DFT results

Mg₂ZnN₂ (I4/mmm, tetragonal), (100) surface, film 6.3 angstroms in thickness
functional: r2SCAN meta-GGA
mean distance to the nearest neighbour: 1.887 Å
distance between the film's outermost nuclei: 4.889 Å
shortest distance between two atoms: 1.787 Å

Mg₂SeTe (R-3m, rhombohedral), (11-20) surface, film 10.0 angstroms in thickness
functional: HSE06 hybrid DFT
mean distance to the nearest neighbour: 2.699 Å
distance between the film's outermost nuclei: 8.518 Å
shortest distance between two atoms: 2.616 Å

ThNI (P4/nmm), sheet, 2 layers
functional: r2SCAN+D3(BJ)
mean distance to the nearest neighbour: 2.738 Å
height between the outermost atoms: 15.62 Å
mean spacing of the layers: 9.348 Å

Ti₄NiGe₃ (I4/mcm, tetragonal), (100) surface, film 9.7 angstroms in thickness
functional: DFT (PBEsol)
mean distance to the nearest neighbour: 2.503 Å
distance between the film's outermost nuclei: 8.961 Å
shortest distance between two atoms: 2.392 Å

CaLa₂Ni₂ (Cmmm, orthorhombic), (100) surface, film 6.2 angstroms in thickness
functional: r2SCAN meta-GGA
mean distance to the nearest neighbour: 2.789 Å
distance between the film's outermost nuclei: 5.218 Å
shortest distance between two atoms: 2.547 Å

ScAgSn (P6₃mc, hexagonal), (10-10) surface, film 7.9 angstroms in thickness
functional: r2SCAN meta-GGA
mean distance to the nearest neighbour: 2.833 Å
distance between the film's outermost nuclei: 6.758 Å
shortest distance between two atoms: 2.756 Å

PdTl₂F₆ (Fm-3m, cubic), (110) surface, film 6.0 angstroms in thickness
functional: HSE06 hybrid DFT
mean distance to the nearest neighbour: 2.115 Å
distance between the film's outermost nuclei: 5.244 Å
shortest distance between two atoms: 1.899 Å

WIrRh (P2₁/m, monoclinic), (010) surface, film 4.3 angstroms in thickness
functional: r2SCAN meta-GGA
mean distance to the nearest neighbour: 2.538 Å
distance between the film's outermost nuclei: 2.075 Å
shortest distance between two atoms: 2.528 Å